Simulation summary

CPN3 in Pnma by r²SCAN+rVV10 → calculated minimum direct energy gap 3.79 eV
TaSnGaO6 in P2/c by r²SCAN+rVV10 → formation energy per atom -2.4 eV per atom
ordered CaTe0.25Se0.75 in R-3m by diffusion Monte Carlo on cohesion (with LDA's fixed nodes) → diffusion Monte Carlo cohesive energy 4.45 eV per atom
Mn3VNb2(01-12) slab in R-3m by r2SCAN → surface energy per unit area 2.7 J/m2
ZrRh2S5 in C2/m by r²SCAN+rVV10 → formation energy per atom -1.0 eV per atom
Ni3Fe3Sb4 in P-4m2 by r²SCAN+rVV10 → calculated density 8.04 g/cc, formation energy ΔE_cp relative to the most competing phases 196 meV per atom, cohesive energy per atom 4.04 eV per atom, total density of states (TDOS) at E_F 0.69 per eV per atom
IrLi2TeSe5 in P212121 by r2SCAN → calculated density 6.34 g/cc, formation energy ΔE_cp relative to the most competing phases 41 meV per atom, cohesive energy per atom 3.39 eV per atom, total density of states (TDOS) at E_F 0.40 per eV per atom
Cr2FeTb3Te4 in P4mm by r2SCAN → bulk modulus B 61 GPa